Calculated properties

spinel Cr2CoO4 (Fd-3m, cubic) by PBE+D3 (remark: D3 may have made this false) → E_f -1.66 eV atom⁻¹ [experiment: formation enthalpy = -342.1 kcal/mol (298 K)]